At the PET-MAD-S 1.6 (machine-learned potential) level, TiPd2Cu4 (C2/m) shows a lowest optical phonon at the zone centre (negative if imaginary) of 106.3 cm⁻¹.